DFT-PBEsol gives the band of the Mo-O stretch of O bonded to Mo (one mode per cell) at the reacting site after the step O-MoOCl3* + H2S → O-MoOCl2(SH)* + HCl (earlier: MoOCl4 binds at O-H and loses Cl as HCl) on alpha-cristobalite SiO2 (101) surface carrying 4.9 × 10¹⁴ single silanols/cm² (1.6 nm² cell) (remark: the product may have lower forms) a mean length of the stretching bonds of 1.664 Å.